Simulation summary

the gas-phase dissociative electron attachment e⁻ + GaMe2(NMe2) → GaMe(NMe2) + CH3⁻; PBE0-D3(BJ)//ωB97X-D3(BJ) (remark: not checked against measurements); thermochemical threshold energy at 0 K: 3.25 eV
the gas-phase dissociative ionization e⁻ + Si(NMe2)3(NEtMe) → Si(NMe2)3 + NEtMe⁺ (rearranged) + 2 e⁻; PBE0-D3(BJ)//ωB97X-D3(BJ) (remark: not checked against measurements); thermochemical threshold energy at 0 K: 9.26 eV
gas-phase electron-impact dissociative ionization e + MoH2F → MoHF⁺ + H + 2e; r²SCAN-D4//ωB97X-D3(BJ) (remark: not checked against measurements); thermochemical threshold energy at 0 K: 11.27 eV
gas-phase dissociative electron attachment e⁻ + HfH(vinyl)3 → Hf(vinyl)3⁻ + H; r²SCAN-D4//ωB97X-D3(BJ) (remark: not checked against measurements); thermochemical threshold energy at 0 K: 2.85 eV
gas-phase dissociative attachment (e + PH2(SiH3) → SiH3⁻ + PH2); r²SCAN-D4//ωB97X-D3(BJ) (remark: not checked against measurements); thermochemical threshold energy at 0 K: 1.55 eV
gas-phase ion-pair formation e⁻ + GaMe2(nPr) → GaMe(nPr)⁺ + CH3⁻ + e⁻; r²SCAN-D4//ωB97X-D3(BJ) (remark: not checked against measurements); thermochemical threshold energy at 0 K: 8.92 eV
gas-phase dissociative ionization e⁻ + BH2(tBu) → BH2⁺ + tBu + 2 e⁻; ωB97M-V//ωB97X-D3(BJ) (remark: not checked against measurements); thermochemical threshold energy at 0 K: 12.27 eV
dissociative (e,2e) reaction of gas-phase AsFCl leading to neutral AsCl and the F⁺ ion; ωB97M-V//ωB97X-D3(BJ) (remark: not checked against measurements); thermochemical threshold energy at 0 K: 21.81 eV
the gas-phase dissociative electron attachment e⁻ + In(CH2Ph)Cl2 → InCl2 + CH2Ph⁻; B2GP-PLYP-D3(BJ)//ωB97X-D3(BJ) (remark: not checked against measurements); thermochemical threshold energy at 0 K: 1.34 eV
the gas-phase dissociative ionization e⁻ + MoO2Br → MoOBr + O⁺ + 2 e⁻; CCSD(T)//ωB97X-D3(BJ) (remark: not checked against measurements; a large triples correction); thermochemical threshold energy at 0 K: 19.83 eV
ion-pair production in the gas phase (e + [CuCl]2 → CuCl⁺ + CuCl⁻ + e); PBE0-D3(BJ)//ωB97X-D3(BJ) (remark: not checked against measurements); thermochemical threshold energy at 0 K: 10.75 eV
gas-phase dipolar dissociation e⁻ + NbCl5(PH3) → NbCl5⁻ + PH3⁺ + e⁻; r²SCAN-D4//ωB97X-D3(BJ) (remark: not checked against measurements); thermochemical threshold energy at 0 K: 7.24 eV
electron-impact fragmentation of LuH3 gas into the cation LuH2⁺ and the atomic anion H⁻; ωB97M-V//ωB97X-D3(BJ) (remark: not checked against measurements); thermochemical threshold energy at 0 K: 8.77 eV
ionizing electron–SnH3(CF3) collision in the gas phase that yields the SnH3 cation, a neutral CF3 fragment and 2 free electrons; B2GP-PLYP-D3(BJ)//ωB97X-D3(BJ) (remark: not checked against measurements); thermochemical threshold energy at 0 K: 10.37 eV
the gas-phase dissociative ionization e⁻ + ZrCl(OH) → Zr(OH)⁺ + Cl + 2 e⁻; CCSD(T)//ωB97X-D3(BJ) (remark: not checked against measurements; a ground state's spin is unsure); thermochemical threshold energy at 0 K: 11.38 eV
gas-phase ion-pair formation e⁻ + ZnMeF → ZnF⁻ + CH3⁺ + e⁻; B2GP-PLYP-D3(BJ)//ωB97X-D3(BJ) (remark: not checked against measurements); thermochemical threshold energy at 0 K: 11.05 eV